hexagonal MgLaGeH [P-6m2, No. 187] was studied in DFT-HSE06, where its theoretical band gap equals 0.86 eV.
cubic PbRhPa [F-43m, No. 216] was studied in DFT-PBEsol, where its mean linear thermal expansion at 300 K in the full quasi-harmonic approximation by PBEsol equals 11.0 10⁻⁶/K and its share of the other modes' expansion at 300 K that stiffening modes cancel, by PBEsol equals 0.0 %.
Within DFT-r2SCAN, tetragonal BeZrSi [I41md, No. 109] is found to have a volume of 14.6 Å³/atom.
Al2S3 [R-3c] was studied in r2SCAN+rVV10, where its mean electron mass equals 0.48 m_e.
Within DFT-r2SCAN, trigonal Y2O2S (temperature: 300) is found to have a lattice thermal conductivity in its best direction at 300 K by the Boltzmann equation in r2SCAN of 17.52 W/(m K), a lattice thermal conductivity in its worst direction at 300 K by the Boltzmann equation in r2SCAN of 12.55 W/(m K), a ratio of the best direction's lattice thermal conductivity to the worst's at 300 K by the Boltzmann equation in r2SCAN of 1.40, a mean lattice thermal conductivity with one isotope of each element at 300 K by the Boltzmann equation in r2SCAN of 15.92 W/(m K), a mean width of the phonons, as a share of their frequency, at 300 K by the Boltzmann equation in r2SCAN of 1.1 % and a share of the lattice thermal conductivity that is tunnelling between modes at 300 K by the Boltzmann equation in r2SCAN of 1 %.
Within r2SCAN+D4, BrCl [Cmcm] is found to have a density of 3.27 g/cm³ and an energy above competing phases of -27 meV/atom.
Eu2CuO4 [I4/mmm] was studied in DFT-r2SCAN, where its energy of formation equals -2.48 eV/atom.
Within DFT-r2SCAN, ThRuSi3 [I4mm] is found to have a net moment of 0.00 μB/atom.